CaScZn$_4$ [F$\bar{4}$3m, no. 216], $\mathrm{Hg_{Zn}}$ defect, 1 out of 16 by LDA (remark: doubtful: it includes the strain energy of another functional's geometry) → energy of substitution -0.1 eV
NiAs-type PtSn by r2SCAN+SOC → density of states N(E) averaged over approximately E$_F$ ± 0.4 eV 0.323 states/eV per atom
Cu$_3$Sn [P6$_3$/mmc, no. 194] by mBEEF → density of states N(E) averaged over approximately E$_F$ ± 0.4 eV 0.249 states/eV per atom
SrCuMnSe$_3$ [P2$_1$/m, no. 11], (010) surface, 5.9 Å thick by BEEF-vdW → density of states N(E) averaged over approximately E$_F$ ± 0.2 eV 0.232 states/eV per atom, spin polarization around the Fermi energy 89.10 %, maximum spin magnetic moment on a single atom 3.794 μB
BaNbAs [P4/nmm, no. 129] by rev-vdW-DF2 → density of states N(E) averaged over approximately E$_F$ ± 0.4 eV 0.456 states/eV per atom
PtAu$_5$Ag$_4$ [P4/mmm, no. 123], (110) surface, 8.1 Å thick by HSE06 (remark: doubtful) → density of states N(E) averaged over approximately E$_F$ ± 0.2 eV 0.291 states/eV per atom
ordered TaW$_{4.5}$Mo$_{0.5}$, (10$\bar{1}$0) thin film, ~8 Å slab cut parallel to the {211} planes of the cubic parent structure by HSE12s → calculated band gap E$_g$ 0.0 eV
BaMgAuGa$_2$ [Imm2, no. 44], (100) surface, 11.1 Å thick by r²SCAN → density of states N(E) averaged over approximately E$_F$ ± 0.2 eV 0.620 states/eV per atom
Y$_3$NiSn$_5$ [P$\bar{6}$2m, no. 189], (10$\bar{1}$0) surface, 19.9 Å thick by GGA-PBEsol → density of states N(E) averaged over approximately E$_F$ ± 0.2 eV 0.561 states/eV per atom
Ti$_4$CoSn [P4/mcc, no. 124], (101) surface, 4.0 Å thick by HSE06 → calculated band gap E$_g$ 0.0 eV
Fr$_2$RbNbTe$_4$ [I$\bar{4}$2m, no. 121], (100) surface, 18.4 Å thick by r²SCAN (remark: doubtful: the cells may differ in a second way, such as a distortion that only some of them made, so their differences needn't come from the stated change) → electron affinity (EA) 3.5 eV
Ca$_2$RuNiGe$_2$ [P$\bar{4}$m2, no. 115] by AM05 → density of states N(E) averaged over approximately E$_F$ ± 0.4 eV 0.647 states/eV per atom